{"compound": "In-Zn-O in the amorphous phase (In:Zn at. ratio 5:1)", "system": "O atom (bonded to 4 In at 2.18 to 2.45 Å), defect-free, quenched sample 5", "method": "r2SCAN", "remark": "such values missed their lab check; a learned potential made the glass; the sign means little, as η is near 1", "¹⁷O quadrupole coupling constant (C_Q) [MHz]": -2.74, "electric field gradient asymmetry parameter": 0.98}
{"compound": "low-density a-InGaZnO₄ model with ρ = 5.24 g·cm⁻³", "system": "O atom (bonded to 1 Ga and 3 Zn; 2.73 Å from the defect) at interstitial H (charge +1; as a hydroxyl; nearest metals Zn at 2.4 Å, Zn at 2.4 Å, Zn at 2.7 Å, In at 2.8 Å and Ga at 2.9 Å)", "method": "r2SCAN", "remark": "such values missed their lab check; a learned potential made the glass; includes a lasting rearrangement of the glass", "¹⁷O quadrupole coupling constant (C_Q) [MHz]": -2.44, "electric field gradient asymmetry parameter": 0.12}
{"compound": "amorphous In-Ga-Zn oxide (In:Ga:Zn = 3:2:1)", "system": "O atom (bonded to 3 Ga; 3.07 Å from the defect) at an O vacancy (charge 0; the missing O was bonded to 1 In, 1 Ga and 1 Zn; nearest metals Zn at 2.1 Å, In at 2.3 Å, Ga at 2.5 Å, Ga at 2.6 Å and Zn at 3.2 Å)", "method": "HSE06 on r²SCAN geometries", "remark": "such values missed their lab check; a learned potential made the glass", "¹⁷O quadrupole coupling constant (C_Q) [MHz]": 5.91}
{"compound": "amorphous indium gallium zinc oxide with an atomic ratio of In:Ga:Zn = 1:4:1", "system": "O atom (bonded to 4 Ga at 1.97 to 2.11 Å), defect-free, quenched sample 7", "method": "HSE06 on r²SCAN geometries", "remark": "such values missed their lab check; a learned potential made the glass", "¹⁷O quadrupole coupling constant (C_Q) [MHz]": 1.63}
{"compound": "In-Ga-O in the amorphous phase (In:Ga at. ratio 1:1)", "system": "O atom (bonded to 1 In and 2 Ga at 1.82 to 2.07 Å), defect-free, quenched sample 5", "method": "HSE06 on r²SCAN geometries", "remark": "such values missed their lab check; a learned potential made the glass", "¹⁷O quadrupole coupling constant (C_Q) [MHz]": 5.05}
{"compound": "In-Ga-O in the amorphous phase (In:Ga at. ratio 2:1)", "system": "O atom (bonded to 2 In and 1 Ga; 3.65 Å from the defect) at an O vacancy (charge 0; the missing O was bonded to 2 In and 1 Ga; nearest metals In at 1.9 Å, In at 2.1 Å, Ga at 2.2 Å, In at 3.6 Å and In at 3.6 Å)", "method": "HSE06 on r²SCAN geometries", "remark": "such values missed their lab check; a learned potential made the glass; it may ionize in a larger cell", "¹⁷O quadrupole coupling constant (C_Q) [MHz]": 4.62}
{"compound": "amorphous In-Ga oxide (In:Ga = 1:2)", "system": "O atom (bonded to 1 In and 2 Ga; 3.17 Å from the defect) at interstitial H (charge -1; as a hydroxyl; nearest metals Ga at 2.5 Å, Ga at 2.6 Å, In at 2.6 Å, Ga at 2.8 Å and In at 2.8 Å)", "method": "r2SCAN", "remark": "such values missed their lab check; a learned potential made the glass; metals trap two of the electrons, and in HSE06 such forms are almost never as stable as charge +1; includes a lasting rearrangement of the glass", "¹⁷O quadrupole coupling constant (C_Q) [MHz]": 5.49, "electric field gradient asymmetry parameter": 0.52}
{"compound": "Ga-Zn-O in the amorphous phase (Ga:Zn at. ratio 5:1)", "system": "O atom (bonded to 4 Ga at 1.85 to 2.13 Å) (the higher in coupling of 2 such), defect-free, quenched sample 8", "method": "r2SCAN", "remark": "such values missed their lab check; a learned potential made the glass", "¹⁷O quadrupole coupling constant (C_Q) [MHz]": 2.28, "electric field gradient asymmetry parameter": 0.64}
{"compound": "a-In₂O₃", "system": "O atom (bonded to 3 In; 3.75 Å from the defect) at an O vacancy (charge +2; the missing O was bonded to 4 In; nearest metals In at 2.1 Å, In at 2.1 Å, In at 2.6 Å, In at 3.0 Å and In at 3.5 Å)", "method": "r2SCAN", "remark": "such values missed their lab check; a learned potential made the glass", "¹⁷O quadrupole coupling constant (C_Q) [MHz]": 5.20, "electric field gradient asymmetry parameter": 0.36}
{"compound": "In-Ga-O in the amorphous phase (In:Ga at. ratio 1:5)", "system": "O atom (bonded to 3 Ga at 1.83 to 1.95 Å), defect-free, quenched sample 5", "method": "r2SCAN", "remark": "such values missed their lab check; a learned potential made the glass", "¹⁷O quadrupole coupling constant (C_Q) [MHz]": 4.83, "electric field gradient asymmetry parameter": 0.52}
{"compound": "amorphous In-Ga-Zn oxide (In:Ga:Zn = 2:3:1)", "system": "O atom (bonded to 1 In and 2 Ga; 3.55 Å from the defect) at interstitial H (charge -1; as a hydroxyl; nearest metals Zn at 2.4 Å, Zn at 2.5 Å, In at 2.6 Å, Ga at 2.9 Å and Ga at 3.3 Å)", "method": "LAK on r²SCAN geometries", "remark": "such values missed their lab check; a learned potential made the glass; metals trap two of the electrons, and in HSE06 such forms are almost never as stable as charge +1; includes a lasting rearrangement of the glass", "¹⁷O quadrupole coupling constant (C_Q) [MHz]": 4.04}
{"compound": "a-Ga₂O₃", "system": "O atom (bonded to 3 Ga; 2.92 Å from the defect) at an O vacancy (charge 0; the missing O was bonded to 3 Ga; nearest metals Ga at 1.5 Å, Ga at 1.6 Å, Ga at 2.1 Å, Ga at 3.2 Å and Ga at 3.4 Å)", "method": "LAK on r²SCAN geometries", "remark": "such values missed their lab check; a learned potential made the glass; the sign means little, as η is near 1", "¹⁷O quadrupole coupling constant (C_Q) [MHz]": 3.44}
{"compound": "amorphous indium gallium zinc oxide with an atomic ratio of In:Ga:Zn = 5:1:6", "system": "O atom (bonded to 1 In and 3 Zn at 1.92 to 2.18 Å), defect-free, quenched sample 6", "method": "r2SCAN", "remark": "such values missed their lab check; a learned potential made the glass", "¹⁷O quadrupole coupling constant (C_Q) [MHz]": -1.73, "electric field gradient asymmetry parameter": 0.57}
{"compound": "Ga-Zn-O in the amorphous phase (Ga:Zn at. ratio 2:1)", "system": "O atom (bonded to 2 Ga and 1 Zn; 3.84 Å from the defect) at an O vacancy holding one H (charge -1; as H on metal; the missing O was bonded to 3 Ga; nearest metals Ga at 1.5 Å, Ga at 1.7 Å, Ga at 2.1 Å, Zn at 3.6 Å and Ga at 3.6 Å)", "method": "r2SCAN", "remark": "such values missed their lab check; a learned potential made the glass; metals trap two of the electrons", "¹⁷O quadrupole coupling constant (C_Q) [MHz]": 4.94, "electric field gradient asymmetry parameter": 0.43}
{"compound": "amorphous In-Zn oxide (In:Zn = 1:5)", "system": "O atom (bonded to 1 In and 3 Zn at 1.97 to 2.09 Å), defect-free, quenched sample 6", "method": "r2SCAN", "remark": "such values missed their lab check; a learned potential made the glass", "¹⁷O quadrupole coupling constant (C_Q) [MHz]": -2.21, "electric field gradient asymmetry parameter": 0.01}
{"compound": "amorphous indium gallium zinc oxide with an atomic ratio of In:Ga:Zn = 1:3:6", "system": "O atom (bonded to 2 Ga and 1 Zn at 1.85 to 1.99 Å), defect-free, quenched sample 7", "method": "HSE06 on r²SCAN geometries", "remark": "such values missed their lab check; a learned potential made the glass", "¹⁷O quadrupole coupling constant (C_Q) [MHz]": 6.14}
{"compound": "amorphous indium gallium zinc oxide with an atomic ratio of In:Ga:Zn = 10:1:1", "system": "O atom (bonded to 2 In and 1 Ga; 1.72 Å from the defect) at interstitial H (charge -1; as a hydroxyl; nearest metals Ga at 2.4 Å, In at 2.6 Å, In at 2.7 Å, In at 2.7 Å and In at 3.2 Å)", "method": "LAK on r²SCAN geometries", "remark": "such values missed their lab check; a learned potential made the glass; metals trap two of the electrons, and in HSE06 such forms are almost never as stable as charge +1; includes a lasting rearrangement of the glass", "¹⁷O quadrupole coupling constant (C_Q) [MHz]": 4.02}
{"compound": "Ga-Zn-O in the amorphous phase (Ga:Zn at. ratio 1:1)", "system": "O atom (bonded to 1 Ga and 3 Zn; 3.75 Å from the defect) at interstitial H (charge -1; as a hydroxyl; nearest metals Zn at 2.4 Å, Ga at 2.4 Å, Zn at 2.4 Å, Zn at 2.6 Å and Ga at 3.2 Å)", "method": "r2SCAN", "remark": "such values missed their lab check; a learned potential made the glass; metals trap two of the electrons; includes a lasting rearrangement of the glass; the sign means little, as η is near 1", "¹⁷O quadrupole coupling constant (C_Q) [MHz]": 1.72, "electric field gradient asymmetry parameter": 0.92}
{"compound": "amorphous indium gallium zinc oxide with an atomic ratio of In:Ga:Zn = 3:1:1", "system": "O atom (bonded to 3 In and 1 Ga; 3.12 Å from the defect) at an O vacancy holding one H (charge +1; as H on metal; the missing O was bonded to 2 In and 2 Zn; nearest metals Zn at 1.7 Å, Zn at 1.8 Å, In at 2.5 Å, In at 2.7 Å and Zn at 3.6 Å)", "method": "LAK on r²SCAN geometries", "remark": "such values missed their lab check; a learned potential made the glass", "¹⁷O quadrupole coupling constant (C_Q) [MHz]": 4.08}
{"compound": "In-Zn-O in the amorphous phase (In:Zn at. ratio 1:2)", "system": "O atom (bonded to 1 In and 3 Zn; 2.54 Å from the defect) at an O vacancy holding one H (charge -1; as H on metal; the missing O was bonded to 2 In and 2 Zn; nearest metals Zn at 1.9 Å, In at 1.9 Å, Zn at 2.4 Å, In at 2.6 Å and Zn at 3.0 Å)", "method": "LAK on r²SCAN geometries", "remark": "such values missed their lab check; a learned potential made the glass; it may ionize in a larger cell; metals trap two of the electrons, and in HSE06 such forms are almost never as stable as charge +1", "¹⁷O quadrupole coupling constant (C_Q) [MHz]": 2.69}
{"compound": "amorphous Ga-Zn oxide (Ga:Zn = 1:5)", "system": "O atom (bonded to 4 Zn; 2.99 Å from the defect) at interstitial H (charge -1; as H on metal; nearest metals Zn at 1.7 Å, Zn at 2.0 Å, Zn at 2.4 Å, Zn at 2.5 Å and Zn at 2.9 Å)", "method": "HSE06 on r²SCAN geometries", "remark": "such values missed their lab check; a learned potential made the glass; usually not the lowest form at this charge", "¹⁷O quadrupole coupling constant (C_Q) [MHz]": -1.24}